Calculations on a nanosheet of Mo4S5Se2Te (Pm) (2-layer) with LDA yield a hole mass (harmonic mean over directions) of 1.676 m_e.
With PBEsol, we obtain for a nanosheet of Ga4TeSeS2 a hole mass (harmonic mean over directions) of 0.213 m_e, a highest zone-centre vibration of the computed cell of 342.9 cm⁻¹ and an energy of mixing from Ga2SeS and Ga2TeS as such sheets of 7.013 meV/atom.
With PBEsol, we obtain for Y2Ag2Te3S (Cm) a hole mass (harmonic mean over directions) of 0.322 m_e, a shear modulus (Hill average) of 24.16 GPa, a Young's modulus (Hill average) of 62.68 GPa, a highest zone-centre vibration of the computed cell of 270.7 cm⁻¹, an energy of mixing from YAgS2 and YAgTe2 in the P-421m structure of 14.29 meV/atom and a Poisson's ratio (Hill average) of 0.297.
With PBEsol, we obtain for Sc2SbAsO6 (Pm) a hole mass (harmonic mean over directions) of 1.762 m_e and an energy of mixing from ScAsO3 and ScSbO3 in the R3m structure of 2.894 meV/atom.
With PBEsol, we obtain for CsK3Ta3BiO12 (R-3m) (remark: doubtful) a hole mass (harmonic mean over directions) of 1.437 m_e.
Calculations on ScGeBiTe4 (R3m) with EV93 yield a hole mass (harmonic mean over directions) of 0.220 m_e.
With PBEsol, we obtain for RbTlIn2ICl3 (Pm) (remark: doubtful) a hole mass (harmonic mean over directions) of 0.471 m_e.
Calculations on Cs5CuSb2 (R-3m) with r2SCAN yield a hole mass (harmonic mean over directions) of 0.936 m_e.
Calculations on SrPb2Se3 (Immm) with r2SCAN yield a hole mass (harmonic mean over directions) of 0.271 m_e.
Calculations on RbLiGeF6 (P312) with PBEsol (remark: doubtful) yield a hole mass (harmonic mean over directions) of 8.249 m_e.
With r2SCAN, we obtain for BeCd2SeTe2 (Imm2) a hole mass (harmonic mean over directions) of 0.257 m_e.
With LDA, we obtain for a nanosheet of Sn2PtSe6 (R-3) (1 layer thick) a hole mass (harmonic mean over directions) of 0.676 m_e.
Calculations on Ca10N4Se3S (P1) with PBEsol (remark: doubtful) yield a hole mass (harmonic mean over directions) of 0.595 m_e.
Calculations on Sr2WO5 (C2) with r2SCAN (remark: doubtful) yield a hole mass (harmonic mean over directions) of 3.121 m_e.
With LDA, we obtain for YBi3O4Se2 (Amm2) a hole mass (harmonic mean over directions) of 0.481 m_e.
With HSE06, we obtain for wurtzite InAs a hole mass (harmonic mean over directions) of 0.073 m_e, a shear modulus (Hill average) of 29.49 GPa, a Young's modulus (Hill average) of 75.63 GPa, an elastic constant C11 of 100.6 GPa, an elastic constant C12 of 41.68 GPa and an elastic constant C13 of 30.26 GPa. Experiment gives InAs (F-43m) a hole mass of 0.41 m_e (mean value), a shear modulus of 28 GPa and a Young's modulus of 74 GPa.
Calculations on ZnTaVO6 (Cm) with LDA yield a hole mass (harmonic mean over directions) of 1.585 m_e.
Calculations on a nanosheet of In2S2Se (R-3m) (2-layer) with LDA (remark: doubtful: the cells may differ in a second way, such as a distortion that only some of them made, so their differences needn't come from the stated change) yield a hole mass (harmonic mean over directions) of 0.477 m_e.
With r²SCAN+rVV10, we obtain for Ga2Al3PAs4 (R3m) a hole mass (harmonic mean over directions) of 0.240 m_e.
With MGGAC, we obtain for Ga3Al2B3P8 (P222) a hole mass (harmonic mean over directions) of 0.322 m_e.
Calculations on SiC3O8 (C2) with r2SCAN (remark: doubtful) yield a hole mass (harmonic mean over directions) of 2.805 m_e.
Calculations on a nanosheet of SnWMoS6 (Cm) (2-layer) with rVV10 (remark: doubtful) yield a hole mass (harmonic mean over directions) of 0.886 m_e.
With GLLB-SC, we obtain for Ca3Bi3As2PSe3 (Cm) a hole mass (harmonic mean over directions) of 0.522 m_e.
Calculations on Sr2SO5 (C2) with LAK yield a hole mass (harmonic mean over directions) of 1.714 m_e.